* TiTaW (No. 74): SevenNet-l3i5 (machine-learned potential) bulk elastic modulus 185 GPa